{"compound": "(001) facet of CuCl2", "system": "reaction Cu* + PEt3(g) → Cu(PEt3)* at a top Cu atom (originally bonded to 4 Cl), in-plane supercell area: 1.67 nm2", "method": "r²SCAN+rVV10", "remark": "not checked against measurements; a lower magnetic state may exist; a state may be metastable", "reaction energy for uptake of the ligand [eV]": -1.03}
{"compound": "Zn-substituted AlP (F-43m, 1.56% Zn occupancy on the Al site, 3.8×10²⁰ cm⁻³)", "system": "neutral dopants on a regular lattice, r2SCAN cell of the dopant-free crystal, SOC off", "method": "DFT-r2SCAN", "remark": "not checked against measurements", "distance of EF below the VB edge (undoped host, equal number of holes, jellium countercharge) [eV]": 0.080}
{"compound": "[WO2(C2HO4)2(C2H2O4)(H2O)] (solvent: water)", "system": "distorted octahedral, singlet, ligand bound by 3 carboxyl O, protonated at carboxyl O ×4; ligand, in any protonation state: oxalate", "method": "B3LYP-D4/C-PCM with no outer waters", "shortest tungsten–carboxyl oxygen bond length [Å]": 1.985, "longest bond distance between W and a carboxyl O of the ligand [Å]": 2.267, "W–oxo bond length [Å]": 1.720, "W–OH2 bond length [Å]": 2.277}
{"compound": "cubic molybdenum", "space_group": "No. 229", "system": "Cl-F pair (Cl on Mo's site and F off-centre on a vacant Mo site), cell with 108 lattice sites, actual separation 2.53 Å, nominal site separation 3.15 Å, no bridging host atom, F 4-fold coordinated to Mo", "method": "DFT-r2SCAN", "shortest F-Mo interatomic distance [Å]": 2.30, "off-center displacement of F [Å]": 1.35}